Pt2CuAl (P4/mmm); r2SCAN+rVV10; density of states N(E) averaged over approximately E_F ± 0.4 eV 0.208 states/eV per atom
Mg5Al9 (R-3m), neutral Mg-on-Al antisite (site 2 of 3), 56-atom cell, Mg-rich; r²SCAN; formation energy E_f 0.0 eV
InGeS3, sheet; r2SCAN+D3(BJ)-ATM; electron affinity (EA) 4.4 eV
Sr2Au4AgGa3 (C222), Ag_{Au}^{0} (site 1 of 3), 30 atoms/cell; r²SCAN; mean outward displacement of first-shell atoms from the defect site 0.035 angstrom; largest atomic shift in the host crystal 0.225 angstrom
Sc3Ru2Al (P4/mmm); GGA-PBEsol; formation enthalpy -0.6 eV/atom
RbAgS3, (001) film, about 10 Å thick (on the ordered crystal's own axes), with O for the outermost S; r²SCAN; IP 4.2 eV
MgZn2HgSTe3 (Amm2); AM05 (remark: doubtful: it includes the strain energy of another functional's geometry); formation enthalpy -0.4 eV/atom
FeNi3B2 (C2), Zn substituting for Ni (next to 4 B, 4 Fe and 7 Ni), 16.7% Zn; GGA-PBEsol; a 6.512 angstrom; b 5.001 angstrom; unit-cell parameter c 6.552 angstrom; mean distance between the dopant and its 15 nearest neighbours 2.487 angstrom; volume change per atom 2.361 %